Computed values

HSE06 run on CaIrGaAl [R3m, No. 160], (11-20) surface, 8.5 Å thick (remark: doubtful: it includes the strain energy of another functional's geometry) finished: E_surf = 1.34 J/m²
HSE06 run on PdAuSn [I4mm, No. 107], (110) surface, 7.5 Å thick (remark: doubtful: it includes the strain energy of another functional's geometry) finished: E_surf = 0.57 J/m²